Simulation summary

| Crystal | Symmetry | System | Method | Result |
|---|---|---|---|---|
| AgTlTe | Cmcm | - | HSE06 hybrid DFT | calculated electronic band gap 0.80 eV |
| Be2CdZnSe2S2 | C2, #5 | - | HSE06 hybrid DFT | electron effective mass 0.22 m0 |
| SnSiO4 | Pmmm, #47 | - | GGA-PBEsol | min. optical phonon freq. at Γ (imag. as negative) -207.2 cm-1 |
| lithium nitrate (LiNO3) | R-3c, #167 | - | vdW-DF2 | volume 10.2 Å^3/atom |
| CaLaCeZn | I4/mmm | - | PET-OMat-S (machine-learned potential) | min. optical phonon freq. at Γ (imag. as negative) 41.42 cm-1 |
| AlNH2 | P3m1 | - | HSE06+D3(BJ) | calculated electronic band gap 5.86 eV |
| TiSi5C6 | P3m1, #156 | - | r2SCAN meta-GGA | harmonic average of the effective mass of holes over crystal directions 0.841 m0; arithmetic mean of the Voigt and Reuss shear moduli 123.6 GPa; isotropic Young's modulus in the Voigt–Reuss–Hill (VRH) scheme 310.8 GPa; elastic modulus C11 458.8 GPa; elastic modulus C12 106.5 GPa |
| hexagonal Sb2Te | P-3m1, #164 | ε_[1-100] = -0.8%, uniaxial | HSE06+D3(BJ) | density of electronic states g(E) within roughly 0.2 eV on either side of the Fermi level 0.076 states/eV per atom; strain energy per atom 0.344 meV/atom; uniaxial normal stress (compression negative) -0.413 GPa |
| monoclinic indium monoselenide | C2/m, #12 | [010], [100] shear strain component = +3.38% | rev-vdW-DF2 | strain energy per atom 2.142 meV/atom; shear stress component 0.757 GPa |
| Na2HOCl | P2_1/m, #11 | - | r2SCAN meta-GGA | volume 15.1 Å^3/atom |
| SrCuAs | P-6m2 | - | GGA-PBEsol | volume 21.8 Å^3/atom |
| Lu4N2Te2Se | C2/m, #12 | - | r2SCAN meta-GGA | mean Te–neighbor distance (6 nearest neighbors) 3.180 Å |
| Y3Cu | P4/mmm, #123 | - | r2SCAN meta-GGA | density of electronic states g(E) within roughly 0.2 eV on either side of the Fermi level 1.405 states/eV per atom; mean Fermi velocity ⟨vF⟩ 2.394 10⁵ m/s; direction-averaged Drude plasma frequency 3.442 eV; free-carrier plasma energy in the ab plane 3.924 eV; Drude ħω_p (c-axis component) 2.175 eV; ρ × λ (directional average) 13.21 10⁻¹⁶ Ω m² |
| InBiTa2O8 | P-1, #2 | +0.8% biaxial strain parallel to (001) | HSE06 hybrid DFT | calculated minimum vertical band gap 4.452 eV; strain energy per atom 1.266 meV/atom; average of the two in-plane principal stresses (tension taken as positive) 1.937 GPa |
| Ta7Pt | I4/mmm | -1.5% uniaxial strain along [100] | EAM (force field) | min. optical phonon freq. at Γ (imag. as negative) 81.33 cm-1 |
| Fe2Co | Cmmm, #65 | - | GGA-PBEsol | magnetization M 2.27 μB per atom |